Simulation summary

[r2SCAN + T-matrix] 4H-SiC, C-site Ga (Ga_C), 4H polytype, hexagonal (h) C site, charge +1, 2 unpaired electrons (remark: not checked against measurements; the defect's scattering is probably a little low; a charged defect's resonance can depend on the cell's size; leaves out scattering by the defect's spin or reorientation): lowest resonant phonon-scattering frequency, sharp or broad, from the scattering phase shifts = 4.2 THz